Computed values

| Crystal | Symmetry | Case | Method | Result |
|---|---|---|---|---|
| SnZrSSe3 | No. 8 | -0.8% (100) biaxial strain | v2-sregTM | electronic DOS in a window of about ±0.2 eV centered on the Fermi energy 0.168 states/eV per atom |
| CrB-type YGe | No. 63 | - | r²SCAN | electronic DOS in a window of about ±0.2 eV centered on the Fermi energy 0.456 states/eV per atom; mean Fermi velocity ⟨vF⟩ 4.974 10⁵ m/s; G_VRH 58.15 GPa; Hill Young's modulus EH 141.9 GPa; isotropic Poisson ratio (VRH) 0.220; longitudinal sound velocity vl (polycrystalline) 5.239 km/s |
| TaGe | F-43m | - | MVS | electronic DOS in a window of about ±0.2 eV centered on the Fermi energy 0.601 states/eV per atom; mean Fermi velocity ⟨vF⟩ 4.799 10⁵ m/s |
| intermetallic TiIrCuIn | No. 216 | +1.6% (111) biaxial strain | optB88-vdW | electronic DOS in a window of about ±0.2 eV centered on the Fermi energy 0.865 states/eV per atom; mean Fermi velocity ⟨vF⟩ 2.832 10⁵ m/s; energy relative to the unstrained structure 5.633 meV atom⁻¹; average in-plane stress (σxx + σyy)/2 (tensile > 0) 3.612 GPa |